Calculated properties

Within r2SCAN with semicore states, an O atom (bonded to 2 In and 1 Zn at 2.03 to 2.07 Å) in amorphous InGaZnO<sub>4</sub> with a low mass density of 5.53 g cm⁻³ (quenched, defect-free, sample ID 4) (remark: such values missed their lab check; a learned potential made the glass) is found to have a ¹⁷O quadrupole coupling constant (C_Q) of 4.94 MHz.